DFT results

Task: estimate the DFT (r2SCAN) result for wurtzite Al0.67Sc0.33N alloyed with Y at 16.7% of the cation sites (film orientation (0001), biaxial strain 0%, one Al24Sc16Y8N48 SQS, switching path: uniform, via layered hexagonal).
Answer: spontaneous polarization P_s (half the switched charge along c) 91.4 μC cm⁻²

Task: estimate the r2SCAN+rVV10 result for wurtzite AlN alloyed with Y at 8.33% of the cation sites (film orientation (0001), biaxial strain -3%, one Al44Y4N48 SQS, switching path: uniform, via layered hexagonal).
Answer: spontaneous polarization P_s (half the switched charge along c) 142.5 μC cm⁻², mean anion displacement relative to the cations 1.282 Å and effective charge of an anion over its travel -2.90 e

Task: estimate the DFT (r2SCAN) result for polar orthorhombic (Pca21) ZrO2 ((101) film at -1% biaxial strain, uniform polarization reversal with the polar and spacer layers swapping roles) (remark: not checked against measurements).
Answer: spontaneous polarization P_s (half the switched charge along c) 54.2 μC cm⁻²